DFT results

## CsNaS (P4/nmm, #129)
DFT-r2SCAN results
r2SCAN gap without SOC: 3.05 eV

## Sr₄Zn₆F₁₉ (I23, #197)
DFT-r2SCAN results
Fermi-level DOS projected onto Sr 4d orbitals (per eV per Sr atom): 0.017
Fermi-level DOS projected onto Zn 3d orbitals (per eV per Zn atom): 0.001
Fermi-level DOS projected onto F 2p orbitals (per eV per F atom): 0.016

## CdSbSe₂Cl (C2/m, #12)
r2SCAN+rVV10 results
effective hole mass parallel to b: 0.52 m_e
effective mass of holes at 6° to the a-axis: 0.75 m_e
valence-band hole effective mass at an angle of 6° to the reciprocal axis c*: 3.8 m_e

## NaSn₂MoF₈ (P1̄, #2)
r2SCAN+U results
cell volume per atom: 17 Å^3/atom

## Mg₂PSe (Cmmm, #65)
DFT-r2SCAN results
ratio of bulk modulus to shear modulus: 1.85
speed of sound (longitudinal): 5.72 km s⁻¹
transverse sound velocity: 3.21 km s⁻¹
average sound velocity: 3.57 km s⁻¹
Debye temperature θ_D: 384 K
glass limit of κ_lat: 0.88 W/m-K

## Ta3CP (Cmcm)
DFT-r2SCAN results
cell volume per atom: 14 Å^3/atom

## NaHS3 (P21)
r2SCAN shifted to the HSE06 gap results
long-wavelength limit of the optical refractive index n_∞: 2.11
ε_inf: 4.45
refractive index at 589 nm: 2.22
optical birefringence (λ → ∞): 0.247
birefringence Δn at 589 nm: 0.311
Abbe number V_d: 12

## ZnGaAlF6 (P312)
DFT-HSE06 results
theoretical band gap E_g: 5.5 eV

## Mn₂FeGa₃ (Cmce, #64)
DFT-r2SCAN results
remark: metallic, and in good metals electrons carry most of the heat
ratio of bulk modulus to shear modulus: 1.62
speed of sound (longitudinal): 5.21 km s⁻¹
transverse sound velocity: 3.03 km s⁻¹
average sound velocity: 3.36 km s⁻¹
Debye temperature θ_D: 419 K
glass limit of κ_lat: 1.1 W/m-K

## Fe₇O₈ (P1̄, #2)
r2SCAN+U results
300 K effective density of valence-band states N_V: 2.9e+20 cm^-3
energy separation to the next valence band of the same spin: 0.07 eV
absolute energy difference between the majority- and minority-spin VBMs: 0.09 eV

## Mg₄TaRh₅ (P4/mmm, #123)
DFT-r2SCAN results
per-atom electron population of the occupied Ta(5d) states: 3.8
centre of gravity of the occupied Ta 5d states with respect to the Fermi energy: -3.91 eV
per-atom electron population of the occupied Rh(4d) states: 8.7
centre of gravity of the occupied Rh 4d states with respect to the Fermi energy: -2.34 eV

## AgHg₂AlS₄ (I4̄2m, #121)
DFT-r2SCAN results
cell volume per atom: 24 Å^3/atom

## Rb₃TaS₄ (Pnma, #62)
r2SCAN+rVV10 results
pressure derivative of the band gap: -10.1 meV/GPa
theoretical dE_g/d ln V: 0.20 eV
theoretical V(∂E_g^dir/∂V): 0.20 eV
hydrostatic bulk modulus: 20.0 GPa

## RbLiMoCl₆ (C2, #5)
r2SCAN+U+rVV10 results
ΔH_f: -1.6 eV per atom

## Y₅Os₂O₁₂ (C2/m, #12)
DFT-r2SCAN results
conduction-band effective mass: 8.90 m_e

## Ti₅Nb₃ (Pmm2, #25)
DFT-r2SCAN results
stiffness coefficient c11: 182 GPa
stiffness coefficient c12: 97.8 GPa
stiffness coefficient c13: 90.4 GPa
stiffness coefficient c22: 181 GPa
stiffness coefficient c23: 94.1 GPa
stiffness coefficient c33: 163 GPa

## Cu₆InSn (P6̄m2, #187)
DFT-r2SCAN results
theoretical band gap E_g: 0.0 eV

## La(SH)₂Br (P2₁/m, #11)
DFT-r2SCAN results
stiffness coefficient c46: 1.4 GPa

## K₈As₂Te (Immm, #71)
r2SCAN+rVV10 results
per-atom electron population of the occupied Te(5s) states: 1.8
normalized first moment of the occupied Te 5s projected density of states about the VBM: -10.56 eV
per-atom electron population of the occupied Te(5p) states: 5.3
normalized first moment of the occupied Te 5p projected density of states about the VBM: -2.21 eV

## MgRuF₆ (P3̄1c, #163)
DFT-r2SCAN results
average volume of magnesium atoms by Bader partitioning: 4.6 Å³
average volume of ruthenium atoms by Bader partitioning: 10.3 Å³
average volume of fluorine atoms by Bader partitioning: 13.7 Å³

## Cs₂SnS₃ (C2/m, #12), 119Sn Mössbauer parameters
r2SCAN+rVV10 results
isomeric shift of Sn referred to CaSnO₃ or SnO₂: 1.30 mm/s
Mössbauer quadrupole splitting of tin: 1.36 mm/s
main component V_zz of the EFG tensor at Sn: -14.6 ×10²¹ V/m²
EFG asymmetry (Sn): 0.89

## Ag₃Ga₁₁ (Cm, #8)
DFT-r2SCAN results
density of electronic states at ε_F: 0.23 per eV per atom

## C₁₂H₁₄ClN₅O₂S (P1̄, #2)
r2SCAN+rVV10 results
energy separation ΔE to the next valence band: 0.00 eV

## YSb₃Te₆ (P2₁/m, #11)
DFT-HSE06 results
theoretical minimum direct band gap: 0.80 eV
theoretical E_gap with SO coupling: 0.51 eV
theoretical min. direct gap (incl. SOC): 0.66 eV